First-principles data

At the DFT (PBEsol) level, NaZnAsO4 (space group I-4, No. 82) (-1% [100] uniaxial strain) shows a static permittivity of 7.

At the HISS level, Mo2P3 (space group P-6m2, No. 187) ((0001) plane strained biaxially by +2.25%) shows a volume of 16 Å³/atom.

At the PET-OMat-S (machine-learned potential) level, Sn5S2Se2Te (space group R3m, No. 160) shows a shear modulus (Hill average) of 9.81 GPa, a Young's modulus (Hill average) of 26.74 GPa, an elastic constant C11 of 68.15 GPa, an elastic constant C12 of 22.87 GPa, an elastic constant C13 of 26.04 GPa and an elastic constant C33 of 30.88 GPa.

At the DFT (PBEsol) level, CaCu4P2 (space group R-3m, No. 166) shows a volume of 14 Å³/atom.

At the HISS+SOC level, WCuAl (space group P3_112, No. 151) shows a calculated band gap of 0.0 eV.

According to DFT-LDA, Ra2LuBiO6 (space group Fm-3m) (remark: doubtful) has a hole mass (harmonic mean over directions) of 1.056 m_e.

According to DFT-LDA, TlHSe (space group I4mm, No. 107) has a mean electron mass of 0.26 m_e.

According to DFT (r2SCAN), NaAlSbH (space group P6_3mc, No. 186) has a lowest optical phonon at the zone centre (negative if imaginary) of 42.80 cm⁻¹.